According to HSE06 ΔSCF on r2SCAN+rVV10 geometries, a C atom (in C6H18N3Zr; bonded to 3 H and N; one of 2 alike) of the adsorbed product of the step O-Zr(NEtMe)3* + NH3 → O-Zr(NH2)(NEtMe)2* + HNEtMe (earlier: Zr(NEtMe)4 binds at O-H and loses NEtMe as HNEtMe) on low-cristobalite SiO2 (101) facet terminated by single silanols at 4.9/nm² (coverage 0.61 per nm²) (remark: its lab check passed, but had no case like this; the product may have lower forms) has an EB(C 1s) (adsorbate-free surface E_vac = 0, calibrated to one experimental line) of 290.80 eV.
At the RPBE//rev-vdW-DF2 level, SiH3CH3 adsorbed on the Si-terminated (111) face of C54-type TiSi2 after preadsorption of 5.9 I atoms per nm² (1.36 nm² cell) (remark: the same calculation in rev-vdW-DF2 missed its lab check on clean surfaces; the layer has a lower arrangement that the search missed) shows an adsorption energy E_ads (negative = bound) of 0.34 eV.